According to DFT-HSE06, wurtzite Al0.75Sc0.25N with Y on 2.08% of the cation sites (stress-free, one quasi-random Al35Sc12YN48 cell) has a static k value perpendicular to the c-axis at fixed strain of 9.05 and a low-frequency dielectric constant for E ∥ c, clamped cell of 12.08.

At the DFT-r2SCAN level, zinc- and hafnium-codoped wurtzite Al0.75Sc0.25N, with 2.08% and 2.08% of cation sites occupied, respectively (stress-free, one quasi-random Al34Sc12HfZnN48 cell) shows a static k value perpendicular to the c-axis at fixed strain of 9.28 and a low-frequency dielectric constant for E ∥ c, clamped cell of 12.26.

At the DFT-PBEsol level, wurtzite Al0.67Sc0.33N with substitutional Zn on 18.8% of cations, charge-compensated by N vacancies on 6.25% of the N sublattice (stress-free, one quasi-random Al23Sc16Zn9N45 cell) shows a static k value perpendicular to the c-axis at fixed strain of 10.24 and a low-frequency dielectric constant for E ∥ c, clamped cell of 15.73.

According to r2SCAN+rVV10, Sc-substituted wurtzite GaN (25% cation-site substitution) ((0001) film at -3% biaxial strain, one quasi-random Ga36Sc12N48 cell) (remark: not checked against measurements) has a static k value perpendicular to the c-axis at fixed strain of 9.91 and a low-frequency dielectric constant for E ∥ c, clamped cell of 11.34.

According to DFT-HSE06, wurtzite-type GaN with scandium on 33.3% of the cation sites, filling adjoining basal planes sequentially (stress-free, Ga32Sc16N48 cell) (remark: not checked against measurements) has a static k value perpendicular to the c-axis at fixed strain of 10.54 and a low-frequency dielectric constant for E ∥ c, clamped cell of 11.48.

According to DFT-HSE06, wurtzite Al0.67Sc0.33N with Y on 4.17% of the cation sites (stress-free, one quasi-random Al30Sc16Y2N48 cell) has a static k value perpendicular to the c-axis at fixed strain of 9.53 and a low-frequency dielectric constant for E ∥ c, clamped cell of 13.42.

According to r2SCAN+rVV10, magnesium- and titanium-codoped wurtzite GaN, with 8.33% and 8.33% of cation sites occupied, respectively (stress-free, one quasi-random Ga40Mg4Ti4N48 cell) (remark: not checked against measurements) has a static k value perpendicular to the c-axis at fixed strain of 10.21 and a low-frequency dielectric constant for E ∥ c, clamped cell of 11.87.

According to DFT-PBEsol, Ca-substituted wurtzite Zn0.67Mg0.33O (8.33% cation-site substitution) (stress-free, one quasi-random Zn28Mg16Ca4O48 cell) (remark: not checked against measurements) has a static k value perpendicular to the c-axis at fixed strain of 7.90 and a low-frequency dielectric constant for E ∥ c, clamped cell of 9.20.

According to DFT-r2SCAN, wurtzite GaN with Mg on 8.33% of the cation sites and O on 8.33% of the anion sites (stress-free, one quasi-random Ga44Mg4N44O4 cell) (remark: not checked against measurements) has a static k value perpendicular to the c-axis at fixed strain of 9.44 and a low-frequency dielectric constant for E ∥ c, clamped cell of 10.64.

At the r2SCAN+rVV10 level, wurtzite AlN with Dy on 8.33% of the cation sites (stress-free, one quasi-random Al44Dy4N48 cell) shows a static k value perpendicular to the c-axis at fixed strain of 8.43 and a low-frequency dielectric constant for E ∥ c, clamped cell of 10.18.

According to DFT-HSE06, wurtzite Al0.75Sc0.25N with Si on 4.17% of the cation sites and C on 4.17% of the anion sites (stress-free, one quasi-random Al34Sc12Si2C2N46 cell) has a static k value perpendicular to the c-axis at fixed strain of 9.09 and a low-frequency dielectric constant for E ∥ c, clamped cell of 12.40.

According to DFT (LDA), La-substituted wurtzite AlN (16.7% cation-site substitution) ((0001) film at -3% biaxial strain, one quasi-random Al40La8N48 cell) (remark: not checked against measurements) has a static k value perpendicular to the c-axis at fixed strain of 11.58 and a low-frequency dielectric constant for E ∥ c, clamped cell of 13.67.